* rhombohedral Li<sub>2</sub>Si in R-3m, neutral lithium vacancy (11-fold site), supercell size: 24 atoms, chemical potential limit: Si-rich: r2SCAN+D3(BJ) (remark: doubtful: it includes the strain energy of another functional's geometry) formation energy E<sub>f</sub> 0.94 eV
* Si2N2O in Cmc21, neutral O vacancy, 30-atom cell, from the pure elements: SevenNet-0 (machine-learned potential) formation energy E<sub>f</sub> 6.66 eV
* rhombohedral Ga<sub>2</sub>AsSb in R3m, neutral antimony antisite on the gallium site (next to 4 As), 32 atoms per supercell, pure elements as reference: LDA (remark: doubtful: it includes the strain energy of another functional's geometry) formation energy E<sub>f</sub> 1.91 eV
* MnS in R-3m, neutral S vacancy, 28-atom cell, Mn-rich: PBEsol formation energy E<sub>f</sub> 2.01 eV
* rhombohedral AlInO<sub>3</sub> in R32, neutral aluminum antisite on the indium site, 40 atoms per supercell, pure elements as reference: r2SCAN (remark: doubtful: it includes the strain energy of another functional's geometry) formation energy E<sub>f</sub> -3.45 eV
* trigonal MoSSe in P3m1, neutral selenium vacancy (site 2 of 4), 36 atoms per supercell, pure elements as reference: PBE+D3(BJ) formation energy E<sub>f</sub> 2.83 eV
* tetragonal KMgP in P4/nmm, neutral potassium vacancy, 24 atoms per supercell, pure elements as reference: SevenNet-l3i5 (machine-learned potential) formation energy E<sub>f</sub> 1.17 eV
* orthorhombic Sr<sub>4</sub>Pt<sub>3</sub>AuAs<sub>4</sub> in Pmm2, neutral arsenic vacancy (site 3 of 4), 24 atoms per supercell, pure elements as reference: PBEsol (remark: doubtful: it includes the strain energy of another functional's geometry) formation energy E<sub>f</sub> 3.19 eV
* tetragonal YSi<sub>2</sub>TaO<sub>8</sub> in I-4m2, neutral oxygen vacancy (site 1 of 2), 36 atoms per supercell, pure elements as reference: r2SCAN formation energy E<sub>f</sub> 6.11 eV
* orthorhombic Ga<sub>6</sub>P<sub>5</sub>As in Pmm2, neutral arsenic antisite on the phosphorus site (site 3 of 3), 24 atoms per supercell, pure elements as reference: SevenNet-l3i5 (machine-learned potential) formation energy E<sub>f</sub> 0.14 eV
* triclinic TiVP<sub>4</sub>O<sub>14</sub> in P1, neutral native oxygen interstitial, 40 atoms per supercell, pure elements as reference: r2SCAN (remark: doubtful: it includes the strain energy of another functional's geometry) formation energy E<sub>f</sub> 1.96 eV
* monoclinic TaNbP<sub>2</sub> in Cm, neutral niobium vacancy (site 2 of 3), 36 atoms per supercell, pure elements as reference: LDA (remark: doubtful: it includes the strain energy of another functional's geometry) formation energy E<sub>f</sub> 4.82 eV
* trigonal Mo<sub>2</sub>S<sub>3</sub>Se in P3m1, neutral sulfur vacancy (site 2 of 3), 24 atoms per supercell, pure elements as reference: PBE (remark: doubtful: it includes the strain energy of another functional's geometry) formation energy E<sub>f</sub> 2.74 eV
* orthorhombic TiTaAl<sub>6</sub> in Cmmm, neutral titanium vacancy, 32 atoms per supercell, pure elements as reference: PET-OMAD-S (machine-learned potential) formation energy E<sub>f</sub> 2.25 eV
* GeSi3 in C2, neutral Si vacancy (next to 4 Si), 24-atom cell, Si-rich: SevenNet-l3i5 (machine-learned potential) formation energy E<sub>f</sub> 2.23 eV
* B4 magnesium oxide, neutral hydrogen interstitial defect, supercell size: 48 atoms, chemical potential limit: O-rich: PBEsol formation energy E<sub>f</sub> 2.48 eV
* triclinic Ga<sub>3</sub>AlAs<sub>4</sub> in P1, neutral arsenic vacancy (site 4 of 4), biaxially strained by +1% in the (001) plane ({311} in cubic notation), cell of 32 atoms, elemental reference states: PET-OMat-S (machine-learned potential) formation energy E<sub>f</sub> 3.05 eV
* tetragonal BaSrHfZrO<sub>6</sub> in P4/mmm, neutral strontium vacancy (site 1 of 2), 40 atoms per supercell, pure elements as reference: PBEsol formation energy E<sub>f</sub> 8.56 eV
* trigonal Ga<sub>3</sub>Al<sub>2</sub>InN<sub>3</sub>P<sub>3</sub> in P31m, neutral phosphorus vacancy (next to 1 Al and 3 Ga), 36 atoms per supercell, pure elements as reference: LDA (remark: doubtful: it includes the strain energy of another functional's geometry) formation energy E<sub>f</sub> 1.71 eV
* Ga8Se7S in P3m1, neutral Se vacancy (site 2 of 7), 48-atom cell, from the pure elements: PBE+D3 (remark: doubtful: it includes the strain energy of another functional's geometry) formation energy E<sub>f</sub> 2.71 eV
* monoclinic Na<sub>3</sub>BN<sub>2</sub> in P2<sub>1</sub>/c, neutral native boron interstitial, 24 atoms per supercell, pure elements as reference: PBE formation energy E<sub>f</sub> 2.60 eV
* cubic rubidium calcium fluoride in Pm-3m, neutral rubidium vacancy, 40 atoms per supercell, pure elements as reference: LDA (remark: doubtful: it includes the strain energy of another functional's geometry) formation energy E<sub>f</sub> 6.83 eV
* zinc-blende AlAs in F-43m, neutral Al interstitial, 32-atom cell, Al-rich: LDA (remark: doubtful: it includes the strain energy of another functional's geometry) formation energy E<sub>f</sub> 3.33 eV
* cubic NiIn<sub>2</sub> in Fm-3m, neutral hydrogen interstitial defect, supercell size: 24 atoms, chemical potential limit: Ni-rich: optB88-vdW (remark: doubtful: it includes the strain energy of another functional's geometry) formation energy E<sub>f</sub> 0.57 eV